Simulation summary

Formula; Space group; Functional; Remark; Energy of mixing from CdSe and CdS in the P63mc structure [meV/atom]
ordered CdSe0.5S0.5; Cm; DFT (LDA); doubtful: it includes the strain energy of another functional's geometry; 2.729